Computed values

Within r²SCAN, He hopping between interstitial positions in Ge (net charge 0) is found to have a migration barrier in all three dimensions of 0.62 eV.
Within HSE, In hopping between interstitial positions in CdTe (triply positive) (remark: In r2SCAN a form with the displaced host atom further from the guest, or the host further rearranged, lies up to 0.6 eV below the lowest compact form; this method missed its lab check) is found to have a migration barrier in all three dimensions of 0.96 eV.
Cu hopping between interstitial positions in garnet Y3Al5O12 (doubly positive, unpaired electrons: 1) was studied in RPA+ on HSE06's orbitals (remark: this method missed its lab check), where its migration energy along the [1 -1 -1] direction equals 0.52 eV.
V_O migration in MgHfO3 [R3c] (ion charge: -2, path: the easiest) was studied in HSE06 on a learned potential's paths, where its E_m equals 0.90 eV.
Sc hopping between interstitial positions in Sc3SnC [Pm-3m] (path: the easiest) was studied in r2SCAN on a learned potential's paths, where its E_m equals 0.54 eV.
Within r²SCAN, Pd hopping between interstitial positions in wurtzite BeO [P63mc] (doubly positive) is found to have an energy barrier for three-dimensional migration of 1.06 eV.
Within RPA+ on r2SCAN's orbitals, O migration by the vacancy mechanism in SnO2 (rutile, charge +2) (remark: not checked against measurements) is found to have a migration barrier for a second-nearest-neighbor hop of 2.92 Å of 1.38 eV.
Hf-vacancy-assisted migration of Hf-site Mg in polar orthorhombic HfO2 (net charge -6) was studied in RPA+ on r2SCAN's orbitals (remark: The guest and the vacancy have formal charges of one sign, so they may repel, and be kept together only by the definition; this method missed its lab check), where its migration energy along the [0 0 1] direction equals 2.41 eV.
S hopping between interstitial positions in ZnTe (doubly negative) was studied in RPA+ on HSE06's orbitals (remark: this method missed its lab check), where its migration barrier in all three dimensions equals 0.95 eV.
Ag migration by the vacancy mechanism in AgB4O6F [C2] (charge: 1, path: the easiest) was studied in HSE06 on a learned potential's paths, where its E_m equals 0.69 eV.
Within HSE, Au migration by the interstitial mechanism in YOF [R-3m] (rhombohedral, charge +1) is found to have a ΔE_m for migration in the (0 0 1) plane of 1.73 eV.
C migration by the interstitial mechanism in TaN [P-6m2] (WC-type) was studied in r²SCAN, where its energy barrier for three-dimensional migration equals 2.67 eV.
Within HSE, Al migration by the vacancy mechanism in Y2O3 [Ia-3] (bixbyite, on Y's site, paired with a vacancy of Y, charge -3) is found to have an energy barrier for three-dimensional migration of 2.14 eV and a highest transition-state energy among solute hops of 1.67 eV.
La migration by the vacancy mechanism in LaAlO3 (rhombohedral, charge -3) was studied in HSE (remark: In 80 sites r2SCAN's value is 5.07 eV, so it may not be converged with the cell's size; r2SCAN's value in the smaller cell, where this and the later corrections are taken, differs from the larger cell's by 0.32 eV; not checked against measurements), where its energy barrier of the shortest elementary jump (3.79 Å) equals 4.53 eV.
Within HSE, B hopping between interstitial positions in InP (singly positive) is found to have an energy barrier for three-dimensional migration of 0.92 eV.
Fe hopping between interstitial positions in zircon-type HfSiO4 (triply positive, unpaired electrons: 5) was studied in CCSD(T) embedded in RPA+ (remark: this method missed its lab check), where its migration energy along the [0 0 1] direction equals 0.45 eV.